compound; symmetry; method; remark; V/N [Å³ per atom]
Hf3Si3N8; R-3m; PBEsol; -; 10.7
TiIrAl2; Cmmm; PBEsol; doubtful: it relaxed to a cell whose proportions differ from the given one's by over 8%; 14.7
La2AsTe; R3m; r²SCAN+SOC; -; 32.2
RbKAgAs; No. 11; optB86b-vdW; -; 30.7